Computed values

OH-terminated amorphous Al2O3 (7.2 OH nm⁻²), reaction [C6H6N]* + W(CO)6 → [C6H6N]W(CO)5* + CO at a full inhibitor layer of aniline (bound by aniline + OH* → C6H6N* + H2O; 4.5 per nm²), 1.11 nm² cell
functional: ωB97M-V//r²SCAN+rVV10
remark: not checked against measurements; a structure isn't fully relaxed; from a constrained structure, not a true saddle; one patch of a glass that a learned potential made; the slab has a lower form
transition-state energy (relative to the separated reactants): 4.48 eV
activation barrier (from the adsorbed state): 4.89 eV

model SiOCH: methylated a-SiO2, 2.8 Si-CH3 nm⁻², 1.4 OH nm⁻², reaction C-H* + RuO4 → C-(RuO4·H)* at a full inhibitor layer of (dimethylamino)trimethylsilane (bound by SiMe3(NMe2) + H* → SiC3H9* + C2H7N; 0.7 per nm²), 1.45 nm² cell
functional: optB88-vdW//r²SCAN+rVV10
remark: not checked against measurements; one patch of a glass that a learned potential made; the slab may have a lower form
transition-state energy (relative to the separated reactants): 0.70 eV
activation barrier (from the adsorbed state): 1.40 eV
shift of the transition-state energy by the inhibitor (inhibited less uninhibited surface, each at its best site): 0.02 eV
reaction energy (from the separated reactants to the adsorbed products): -0.75 eV

OH-terminated amorphous TiO2 (4.1 OH nm⁻²), reaction O-H* + Ru(EtCp)2 → O-Ru(EtCp)* + EtCpH (Ru(EtCp)2 = bis(ethylcyclopentadienyl)ruthenium) at a full inhibitor layer of trimethoxy(propyl)silane (bound by Si(nPr)(OMe)3 + H* → SiC5H13O2* + CH4O; 2.0 per nm²), less one molecule per cell,, 1.46 nm² cell
functional: optB88-vdW//r²SCAN+rVV10
remark: not checked against measurements; one patch of a glass that a learned potential made
transition-state energy (relative to the separated reactants): 0.40 eV
activation barrier (from the adsorbed state): 1.60 eV
shift of the transition-state energy by the inhibitor (inhibited less uninhibited surface, each at its best site): 0.37 eV
reaction energy (from the separated reactants to the adsorbed products): -0.61 eV
reaction energy (from the separated reactants to the separated products): 1.38 eV

bare ruthenium(0001), reaction Mo(C6H6)2 → C12H11Mo* + H* (by C-H scission), 1.01 nm² cell
functional: rev-vdW-DF2//r²SCAN+rVV10
remark: r2SCAN+rVV10 missed its lab check on barriers; a structure isn't fully relaxed; crowded by its periodic images
transition-state energy (relative to the separated reactants): -2.83 eV